Q: What does one-shot HSE06 on r²SCAN+rVV10 orbitals and geometries give for a freestanding (100)-oriented antipolar Pbca HfO2 thin film with a thickness of 6 cation layers (top and bottom surfaces each with 1 NH3 added per 26 Å², Miller indices of the 10.0 × 5.2 × 5.0 Å cell) (remark: not checked against measurements; sensitive to the arrangement of H; the k-mesh can miss a band edge)?
A: The electron affinity (EA) based on the bulk conduction band edge, averaged over the top and bottom surfaces is 0.41 eV.

Task: estimate the one-shot HSE06 on r²SCAN+rVV10 orbitals and geometries result for a free-standing (010) film of 2 cation layers cut from non-polar orthorhombic (Pbcn) Hf0.5Zr0.5O2 (indexed on a 4.9 × 5.7 × 5.2 Å cell, Hf and Zr in alternate planes, bare) (remark: not checked against measurements; it may have no barrier to the lower form; only metastable; the k-mesh can miss a band edge).
Answer: depth of the bulk conduction band minimum below the higher of the two surface vacuum levels 0.07 eV and electron affinity χ of the lower-E_vac face, referenced to the bulk conduction band minimum -0.21 eV

Q: What does one-shot HSE06 on r²SCAN+rVV10 orbitals and geometries give for a vacuum-separated ZrO2 (011) slab containing 16 cation layers and constructed from the monoclinic structure (space group P21/c) (clean surface) (remark: not checked against measurements; the k-mesh can miss a band edge)?
A: The electron affinity (EA) based on the bulk conduction band edge, averaged over the top and bottom surfaces is 1.70 eV.